Computed values

## Ca(SeH)I (P63mc)
r2SCAN+rVV10 results
me* (DOS): 1.8 m_0
NC (300 K): 6.3e+19 per cm³
CB1–CB2 separation: 0.08 eV
hole effective mass mh*: 1.6 m_0
density of states effective mass of holes: 2.6 m_0
effective density of states in the valence band at room temperature: 1e+20 per cm³

## La3CoO7 (Cmcm)
r2SCAN+U results
ωp: 0.83 eV
square root of the mean-square Fermi velocity: 1.36 ×10⁵ m/s
ρ0λ product: 107 ×10⁻¹⁶ Ω m²
min. plasma freq.: 0.56 eV
largest principal value of ωp: 1.15 eV
ρλ along the most favorable axis: 62.9 ×10⁻¹⁶ Ω m²

## Rb2Cu3(SeO3)4 (P-1)
r2SCAN+U results
cell volume per atom: 16 A^3/atom

## TiTa2Se6 (C2/m)
r2SCAN+rVV10 results
CIELAB lightness L*: 63
CIELAB red-green coordinate a*: 11
CIE 1976 b* coordinate: 18
CIELAB chroma C*: 21